First-principles data

When Pd2In3 (space group P-3m1) is calculated with RPBE (remark: not checked against measurements), the squared Drude plasma frequency (ħω_p)² along a is 32.2 eV² and the c-axis Drude plasma energy squared is 19.9 eV².

We ran scalar-relativistic LDA on the Ir + Au system (two neutral atoms in free space) (lowest electronic state found, relative to the separate atoms) (remark: not checked against measurements) and found that its pair interaction energy at an interatomic distance of 0.45 Å is 7948.0 eV, its pair interaction energy at an interatomic distance of 0.5 Å is 5517.6 eV, its pair interaction energy at an interatomic distance of 0.6 Å is 2836.0 eV, its pair interaction energy at an interatomic distance of 0.7 Å is 1572.4 eV, its pair interaction energy at an interatomic distance of 0.8 Å is 908.1 eV and its pair interaction energy at an interatomic distance of 0.9 Å is 539.7 eV.

When the reaction O-[C3H9Si]* + Hf(MeCp)2Me(OMe) → O-Hf(MeCp)2(OMe)* + [C3H9Si]Me (Hf(MeCp)2Me(OMe) = methoxo(methyl)bis(methylcyclopentadienyl)hafnium) at a full inhibitor layer of (dimethylamino)trimethylsilane (bound by SiMe3(NMe2) + H* → SiC3H9* + C2H7N; 2.5 per nm²) on a-HfO2 slab with 6.7 surface OH per nm² (1.19 nm² cell) is calculated with rev-vdW-DF2//r²SCAN+rVV10 (remark: not checked against measurements; a higher saddle may lie on the way; a spectator ligand has slipped on or left its metal; an unconfirmed saddle; one patch of a glass that a learned potential made), the transition-state energy relative to the separated reactants is 2.93 eV and the energy barrier with respect to the adsorbed state is 3.60 eV.

We ran r²SCAN+rVV10 on BuOH adsorbed on hydroxylated α-Al2O3(0001), with 15.3 bridging OH per nm² (coverage 0.73 per nm², intact) and found that its net QTAIM charge of the adsorbate is -0.02 e and its ΔE_vac on adsorption is -0.02 eV.

We ran PBE0-D3(BJ) on gaseous SnH3(CF3) and found that its dipole moment μ is 2.39 D, its highest occupied molecular orbital (HOMO) energy is -8.89 eV, its theoretical ΔE_HOMO-LUMO is 8.44 eV, its zero-point energy (ZPE) is 88.2 kJ mol⁻¹, its S°(298 K) is 340 J/(mol K) and its harmonic wavenumber of the strongest infrared band is 1119 cm^-1.

We ran scalar-relativistic r²SCAN on the Re + Au system (two neutral atoms in free space) (lowest electronic state found, the interaction energy over the bare nuclei's repulsion) (remark: not checked against measurements) and found that its interatomic screening function at 0.45 Å separation is 0.0410, its interatomic screening function at 0.5 Å separation is 0.0319, its interatomic screening function at 0.6 Å separation is 0.0195, its interatomic screening function at 0.7 Å separation is 0.0126, its interatomic screening function at 0.8 Å separation is 0.00828 and its interatomic screening function at 0.9 Å separation is 0.00552.

When the elementary step chain-C6* → CCCC* + C2* over Rh(211) (chain-C6: a chain of bare carbon atoms) is calculated with r²SCAN+rVV10//rev-vdW-DF2 (remark: the same calculation in rev-vdW-DF2 missed its lab check; the slab's lower magnetic state isn't used), the E_a from the adsorbed reactant is 0.96 eV.

When a single Zn atom adsorbed on graphene is calculated with transition-state theory on r²SCAN+rVV10 (remark: this method missed its lab check on barriers; the prefactor is assumed, and may be tenfold off; only a scale, as the barrier is under 3 kT), the hopping rate per path in the easiest direction at 25 °C is 4.9e+12 s⁻¹, the hopping rate per path in the easiest direction at 100 °C is 6.5e+12 s⁻¹, the hopping rate per path in the easiest direction at 250 °C is 9.5e+12 s⁻¹ and the hopping rate per path in the easiest direction at 400 °C is 1.3e+13 s⁻¹.